Simulation summary

optB88-vdW//rev-vdW-DF2 gives BH2OC(CH3)(CHC(CH3)(O)) adsorbed on Mo(321) (remark: the same calculation in rev-vdW-DF2 missed its lab check on binding energies) a harmonic free energy of adsorption at 10 Pa (200 °C) of -2.01 eV, a harmonic free energy of adsorption at 10 Pa (300 °C) of -1.70 eV and a harmonic free energy of adsorption at 10 Pa (400 °C) of -1.40 eV.